DFT results

With rev-vdW-DF2, we obtain for SiCl2 adsorbed on Si-terminated tetragonal MoSi2(112) (remark: this method missed its lab check on binding energies) a G_ads (harmonic), 10 Pa, 200 °C of -0.81 eV, a G_ads (harmonic), 10 Pa, 300 °C of -0.55 eV and a G_ads (harmonic), 10 Pa, 400 °C of -0.29 eV.
Calculations on adsorbed SiH3N(C(CH3)(NCH3))(CH3) on the (10-15) surface of ruthenium with optB88-vdW//rev-vdW-DF2 (remark: the same calculation in rev-vdW-DF2 missed its lab check on binding energies) yield a G_ads (harmonic), 10 Pa, 200 °C of -2.78 eV, a G_ads (harmonic), 10 Pa, 300 °C of -2.43 eV and a G_ads (harmonic), 10 Pa, 400 °C of -2.09 eV.